DFT results

According to AM05, the (100) surface of lithium gold sulfide LiAuS₂ (C2/m, no. 12) (slab thickness = 10.1 Å) has a surface energy of 0.24 J m-2.

At the HISS level, the (101) surface of yttrium indium selenide Y₈InSe₄ (I4/m, no. 87) (slab thickness = 7.5 Å) shows a work function of 2.94 eV.

At the WC level, ZnInSn intermetallic (F4̄3m, no. 216) (remark: doubtful: it includes the strain energy of another functional's geometry) shows a formation energy per atom of 0.05 eV/atom.

At the HSEsol level, the (100) surface of ScPd₂Cu intermetallic (I4/mmm, no. 139) (slab thickness = 6.0 Å) (remark: doubtful) shows a density of electronic states g(E) within roughly 0.2 eV on either side of the Fermi level of 0.293 states/eV per atom.